First-principles data

Task: estimate the r2SCAN+SOC result for YC (space group Cmcm).
Answer: cell volume per atom 16 Å3/atom

Task: estimate the optB86b-vdW result for Ir$_3$In (space group Pm$\bar{3}$m) (on the lattice of Pt3In) (remark: without LO-TO splitting).
Answer: highest optical phonon frequency at Γ 180 1/cm

Task: estimate the r2SCANh result for BeCu$_2$SiSe$_4$ (space group I$\bar{4}$2m).
Answer: calculated E$_{gap}$ 1.7 eV

Measurements on unstrained LiNbO3 (R3c) find a static permittivity of 28 (single crystal, along polar axis).
Q: What does DFT (PBEsol) give for ferroelectric LiNbO$_3$ (space group R3c) (+2% biaxial strain in the (0001) plane, other dimensions held)?
A: The total (electronic + ionic) dielectric constant is 41.

Task: estimate the DFT-LDA result for ZrNbSiC (space group P-6m2).
Answer: calculated E$_{gap}$ 0.0 eV

Task: estimate the WC result for CoFeB$_2$ (space group Amm2).
Answer: near-Fermi-level density of states (DOS, window half-width ≈ 0.2 eV) 0.651 states/eV per atom, mean Fermi speed 2.071 10⁵ m/s, spin polarisation in the vicinity of the Fermi level -33.65 % and largest on-site spin moment 0.964 μ_B

Task: estimate the revTPSS result for inverse Heusler Fe$_2$CoGe.
Answer: near-Fermi-level density of states (DOS, window half-width ≈ 0.2 eV) 0.444 states/eV per atom, mean Fermi speed 3.966 10⁵ m/s, spin polarisation in the vicinity of the Fermi level 30.93 % and largest on-site spin moment 2.644 μ_B

Task: estimate the DFT (PBEsol) result for MnNi$_2$O$_6$ (space group P$\bar{3}$1m).
Answer: conduction-band effective mass 1.14 mₑ

Task: estimate the HSE06 hybrid DFT result for HfTiSi$_2$O$_8$ (space group I$\bar{4}$m2).
Answer: calculated E$_g$^dir 4.466 eV

Task: estimate the SevenNet-0 (machine-learned potential) result for La3NOSe2 (space group C2/m).
Answer: cell volume per atom 24 Å3/atom

Task: estimate the MACE-MPA-0 (machine-learned potential) result for LaZr$_2$CoIr (space group Cmcm).
Answer: E$_{form}$ -0.5 eV per atom

Task: estimate the DFT (PBEsol) result for HfRh$_2$Zn (space group P4/mmm) (remark: without LO-TO splitting).
Answer: highest optical phonon frequency at Γ 223 1/cm

Q: What does r2SCAN+SOC give for Cu$_2$HgSnSe$_2$Te$_2$ (space group Fmm2)?
A: The calculated E$_{gap}$ is 0.0 eV.

Task: estimate the DFT (PBEsol) result for monoclinic HfO$_2$ (space group P2$_1$/c) (-3.6% uniaxial strain along [100]).
Answer: E(ε) − E(0) 10.38 meV/atom and uniaxial stress (tension positive) -7.571 GPa

Q: What does rMS-RPBEl give for HfCrSi2C4 (space group P3m1) (remark: doubtful: the gap is so narrow that the bands may be inverted)?
A: The harmonic mean of the directional hole effective masses is 0.236 mₑ.

Q: What does AM05 give for Ni$_{10}$SnSi (space group C2/m) (remark: doubtful: it includes the strain energy of another functional's geometry)?
A: The E$_{form}$ is -0.2 eV per atom.